Calculated properties

We ran r²SCAN0 on carbon dioxide in Pbcn, no. 60 (at 6 GPa) and found that its calculated lowest direct band-gap energy E_dir is 9.796 eV.
We ran HSE06 on Ba₃Al₂O₆ in I4/mmm, no. 139 and found that its calculated lowest direct band-gap energy E_dir is 3.071 eV and its median photon energy hν for optical transitions is 11.39 eV.
We ran HSE06 on La₂OSeF₂ in R3̄m, no. 166 and found that its calculated lowest direct band-gap energy E_dir is 4.045 eV.
When CsCu2P in I41/amd is calculated with WC, the calculated lowest direct band-gap energy E_dir is 1.022 eV.
When ZnInAsTe in R3m, no. 160 is calculated with B3LYP, the calculated lowest direct band-gap energy E_dir is 1.146 eV.
When Sn₄SiCGe₄ in P1, no. 1 ((001) plane strained biaxially by +1%) is calculated with HSE06, the calculated lowest direct band-gap energy E_dir is 0.262 eV.
When LaIn₂BiSe₄ in P2/m, no. 10 is calculated with LAK, the calculated lowest direct band-gap energy E_dir is 1.230 eV.
When NaGaS₂ in I4̄2d, no. 122 (in the AgGaS₂ lattice) is calculated with LDA, the calculated lowest direct band-gap energy E_dir is 3.096 eV.